YMgLaAg [No. 216] by N12-SX → density of states within about 0.2 eV of the Fermi level 0.867 states/eV per atom, mean Fermi velocity 3.748 10⁵ m/s
Sc2SbBi [No. 194], at p = 1.5 GPa by r²SCAN → density of states within about 0.2 eV of the Fermi level 0.186 states/eV per atom
YPt5Al2 [No. 139] by LDA+U+SOC → density of states within about 0.2 eV of the Fermi level 0.224 states/eV per atom
NiCu3Ag2 [P-3m1], +1% uniaxial strain along [0001] by r²SCAN+SOC → density of states within about 0.2 eV of the Fermi level 0.450 states/eV per atom, energy relative to the unstrained cell 0.826 meV/atom, uniaxial stress, positive in tension 1.650 GPa
CoIrGe2 [No. 31], +2% uniaxial strain parallel to [010] by MS-PBEl → density of states within about 0.2 eV of the Fermi level 0.670 states/eV per atom
Hf4Ru [No. 87] by WC → density of states within about 0.2 eV of the Fermi level 1.120 states/eV per atom
BaPdRhGe2 [No. 119] by GGA-PBEsol → density of states within about 0.2 eV of the Fermi level 0.654 states/eV per atom, shear modulus (Hill average) 22.90 GPa, Young's modulus (Hill average) 61.00 GPa, elastic constant C11 111.1 GPa, elastic constant C12 44.55 GPa, elastic constant C13 58.85 GPa
Y3GaSe2 [No. 71] by optB88-vdW → density of states within about 0.2 eV of the Fermi level 0.241 states/eV per atom
NbRu3Si4 [No. 146] by r²SCAN → density of states within about 0.2 eV of the Fermi level 0.508 states/eV per atom
CdAl4N4Te [No. 160] by LAK → density of states within about 0.2 eV of the Fermi level 0.122 states/eV per atom
BaLa2YRu [P4/mmm] by TPSS → density of states within about 0.2 eV of the Fermi level 1.205 states/eV per atom
Zn3Al [No. 139] by OFR2 → density of states within about 0.2 eV of the Fermi level 0.290 states/eV per atom, mean Fermi velocity 13.98 10⁵ m/s
SrCu2Al3 [No. 191], lattice fixed to that of SrAg2Al3 by MS2 → density of states within about 0.2 eV of the Fermi level 0.338 states/eV per atom
NbMo3Ru4 [No. 187] by HSE → density of states within about 0.2 eV of the Fermi level 0.703 states/eV per atom
W2TaMo3 [No. 35], lattice fixed to that of Ti2TaMo3 by r²SCAN+SOC → density of states within about 0.2 eV of the Fermi level 0.455 states/eV per atom
ScTiP2 [No. 166], at p = 10 GPa by r²SCAN → density of states within about 0.2 eV of the Fermi level 0.461 states/eV per atom, mean Fermi velocity 4.845 10⁵ m/s